atomic O on the stepped Rh(211) surface, 1.4 O atoms/nm², most stable site by RPBE on rescaled rev-vdW-DF2 geometries (remark: the same calculation in rev-vdW-DF2 missed its lab check on pure metals) → binding energy of O on the surface with respect to gaseous H2O − H2 (negative when exothermic) 0.26 eV